Q: What does PBE give for the (111) surface of PtIn2 (Fm-3m) (7.5 Å film)?
A: The work function Φ is 4.08 eV.

Q: What does HSE06 give for a (101̄1) slab of TiO₂ (P6₂22) (3.9 Å thick layer)?
A: The electron affinity is 4.24 eV.
Experimentally, TiO2 (phase not stated) has an electron affinity of 4.1 eV.

Q: What does PW91 give for a (100) slab of tetragonal rutile SnO₂ (4.8 Å thick layer) (remark: doubtful: it includes the strain energy of another functional's geometry)?
A: The surface energy is 1.07 J/m^2.

Task: estimate the PET-OMAD-S (machine-learned potential) result for the (010) surface of Ga4PAs2Sb (Cm) (6.2 Å film).
Answer: surface energy 0.65 J/m^2